DFT results

AgInSn (Cm), (010) surface plane, 10.6 Å film
functional: PBE
work function: 4.04 eV